Calculated properties

Calculations on Y3NCl6 [#2] with r²SCAN yield an energy above hull of 3 meV/atom, a cohesive energy of 5.02 eV/atom and a density of 3.46 g/cm³.
Calculations on MgPdZn2 [Pmmn] with r²SCAN yield a colour CIELAB (L*) of 84, a colour CIELAB (a*) of 8, a colour CIELAB (b*) of 12 and a colour CIELAB (C*) of 14.